DFT results

At the HISS level, a missing Ti atom in anatase TiO2 [I41/amd] (net spin 0 μB at charge -2 and 1 μB at charge -3, in a metastable form at charge -2) (remark: one charge is never the lowest (negative U); a lower electronic state was found; one vibration describes it poorly; the carrier changes its orbital on the way; such barriers missed their lab check, and real ones can be far lower) shows a classical capture barrier from the configuration-coordinate curves (electron capture at charge -2) of 0.61 eV.
At the r²SCAN level, the As-Al pair (As(Si)–Al(Si)) in α-quartz SiO2 [P3221] (net spin 0 μB at charge 0 and 1 μB at charge -1) (remark: one charge is never the lowest (negative U); the carrier changes its orbital on the way; from an extrapolated curve; such barriers missed their lab check, and real ones can be far lower) shows a classical capture barrier from the configuration-coordinate curves (electron capture at charge 0) of 0.08 eV, a Marcus capture barrier (electron capture at charge 0) of 0.05 eV and a Marcus capture barrier (hole capture at charge -1) of 0.29 eV.
At the HSE06 level, Cu in an interstitial position in sapphire (Al2O3) (net spin 1 μB at charge +2 and 0 μB at charge +1) (remark: from an extrapolated curve; such barriers missed their lab check, and real ones can be far lower) shows a classical capture barrier from the configuration-coordinate curves (hole capture at charge +1) of 0.37 eV.
At the HSE06 level, Ru in an interstitial position in cubic GaAs (net spin 1 μB at charge +1 and 2 μB at charge 0) (remark: such barriers missed their lab check, and real ones can be far lower) shows a classical capture barrier from the configuration-coordinate curves (electron capture at charge +1) of 0.69 eV, a Marcus capture barrier (electron capture at charge +1) of 0.48 eV and a Marcus capture barrier (hole capture at charge 0) of 0.25 eV.
According to HISS, a vacancy of Y in cubic Y2O3 [Ia-3] (on the Y site with 6 O neighbours at a mean 2.28 Å, net spin 2 μB at charge +1 and 1 μB at charge 0) (remark: the carrier changes its orbital on the way; the host also self-traps holes; from an extrapolated curve; such barriers missed their lab check, and real ones can be far lower) has a classical capture barrier from the configuration-coordinate curves (hole capture at charge 0) of 0.00 eV.
According to HISS, a vacancy of Ga next to interstitial H in beta-Ga2O3 [C2/m] (on the Ga site with 4 O neighbours at a mean 1.84 Å, net spin 2 μB at charge 0 and 1 μB at charge -1, in a metastable form at charge 0) (remark: one charge is never the lowest (negative U); the spin is unsure; from an extrapolated curve; such barriers missed their lab check, and real ones can be far lower) has a classical capture barrier from the configuration-coordinate curves (electron capture at charge 0) of 0.66 eV.
According to r²SCAN, N in an interstitial position in ordered Hf0.5Zr0.5O2 [Pc] (net spin 0 μB at charge +1 and 1 μB at charge 0) (remark: one vibration describes it poorly; from an extrapolated curve; such barriers missed their lab check, and real ones can be far lower) has a classical capture barrier from the configuration-coordinate curves (electron capture at charge +1) of 0.03 eV.
According to DD-r²SCAN, Si-site Mo in 3C-SiC [F-43m] (net spin 1 μB at charge +1 and 2 μB at charge 0) (remark: such barriers missed their lab check, and real ones can be far lower) has a classical capture barrier from the configuration-coordinate curves (electron capture at charge +1) of 0.72 eV, a Marcus capture barrier (electron capture at charge +1) of 0.68 eV and a Marcus capture barrier (hole capture at charge 0) of 0.73 eV.
At the HSE06 level, Ta in an interstitial position in wurtzite GaN [P63mc] (net spin 1 μB at charge +4 and 0 μB at charge +3, in a metastable form at charge +3) (remark: the same atoms are lower as another defect; such barriers missed their lab check, and real ones can be far lower) shows a classical capture barrier from the configuration-coordinate curves (electron capture at charge +4) of 0.72 eV, a Marcus capture barrier (electron capture at charge +4) of 0.07 eV, a classical capture barrier from the configuration-coordinate curves (hole capture at charge +3) of 0.02 eV and a Marcus capture barrier (hole capture at charge +3) of 0.00 eV.
At the DD-r²SCAN level, interstitial O next to interstitial O in InGaZnO4 [P2/m] (with its cations ordered, net spin 0 μB at charge +2 and 1 μB at charge +1, in a metastable form at charge +2) (remark: a lower electronic state was found; one charge is never the lowest (negative U); the pair isn't bound at some charges; one vibration describes it poorly; from an extrapolated curve; such barriers missed their lab check, and real ones can be far lower) shows a classical capture barrier from the configuration-coordinate curves (electron capture at charge +2) of 0.05 eV.
At the HISS level, C on O's site next to a vacancy of O in monoclinic HfO2 [P21/c] (on the O site with 4 Hf neighbours at a mean 2.20 Å and the O site with 3 Hf neighbours at a mean 2.08 Å, net spin 1 μB at charge +1 and 0 μB at charge 0) (remark: one charge is never the lowest (negative U); the host also self-traps holes; from an extrapolated curve; such barriers missed their lab check, and real ones can be far lower) shows a classical capture barrier from the configuration-coordinate curves (hole capture at charge 0) of 1.00 eV.
According to HSE06, Be on Zr's site in monoclinic ZrO2 [P21/c] (net spin 0 μB at charge 0 and 1 μB at charge -1, in a metastable form at charge -1) (remark: it has rearranged away from the named sites; the same atoms are lower as another defect; one charge is never the lowest (negative U); one vibration describes it poorly; from an extrapolated curve; such barriers missed their lab check, and real ones can be far lower) has a classical capture barrier from the configuration-coordinate curves (electron capture at charge 0) of 0.07 eV and a Marcus capture barrier (electron capture at charge 0) of 0.00 eV.
At the r²SCAN level, Ga-site Ir in cubic GaP (net spin 3 μB at charge -1 and 2 μB at charge -2) (remark: the spin is unsure; from an extrapolated curve; such barriers missed their lab check, and real ones can be far lower) shows a classical capture barrier from the configuration-coordinate curves (electron capture at charge -1) of 0.02 eV.
According to HSE06, H in an interstitial position in zinc blende ZnSe [F-43m] (net spin 0 μB at charge +1 and 1 μB at charge 0) (remark: a lower electronic state was found; one charge is never the lowest (negative U); one vibration describes it poorly; such barriers missed their lab check, and real ones can be far lower) has a classical capture barrier from the configuration-coordinate curves (hole capture at charge 0) of 0.15 eV.
At the HSE06 level, Tc on Ge's site in rutile GeO2 [P42/mnm] (net spin 2 μB at charge +1 and 3 μB at charge 0) (remark: such barriers missed their lab check, and real ones can be far lower) shows a classical capture barrier from the configuration-coordinate curves (electron capture at charge +1) of 0.65 eV, a Marcus capture barrier (electron capture at charge +1) of 0.75 eV, a classical capture barrier from the configuration-coordinate curves (hole capture at charge 0) of 0.07 eV and a Marcus capture barrier (hole capture at charge 0) of 0.05 eV.
According to r²SCAN, the In-Ga pair (In(Si)–Ga(Si)) in c-Si (net spin 1 μB at charge -1 and 0 μB at charge -2) (remark: the pair isn't bound at some charges; one charge would lose its carrier to a band; such barriers missed their lab check, and real ones can be far lower) has a classical capture barrier from the configuration-coordinate curves (electron capture at charge -1) of 0.10 eV, a Marcus capture barrier (electron capture at charge -1) of 0.10 eV and a Marcus capture barrier (hole capture at charge -2) of 0.89 eV.